Computed values

Mg3S2Se in P3m1, Bi substituting for S (site 2 of 2), 1 in 8 by PBEsol (remark: doubtful: the moment doesn't fit the electron count, so bands are partly filled on this k-mesh) => total spin moment m_s of the cell 0.776 Bohr magnetons, maximum spin magnetic moment on a single atom 0.267 Bohr magnetons
Cd5SeTe5Zn in P3m1, trigonal, antimony on the tellurium site (site 4 of 5), substituted fraction x = 1/15 by AM05 (remark: doubtful: the moment doesn't fit the electron count, so bands are partly filled on this k-mesh) => total spin moment m_s of the cell 0.548 Bohr magnetons, maximum spin magnetic moment on a single atom 0.181 Bohr magnetons
Al2N5Sc3 in R-3m, rhombohedral, oxygen on the nitrogen site (next to 3 Al and 3 Sc), dopant: O, 20% by MS2 (remark: doubtful) => total spin moment m_s of the cell 0.138 Bohr magnetons, maximum spin magnetic moment on a single atom 0.049 Bohr magnetons
GeSiO4 in Pmn21, neutral Ge vacancy, 48-atom cell by optB88-vdW (remark: doubtful: the moment doesn't fit the electron count, so bands are partly filled on this k-mesh) => total spin moment m_s of the cell 2.828 Bohr magnetons, maximum spin magnetic moment on a single atom 0.416 Bohr magnetons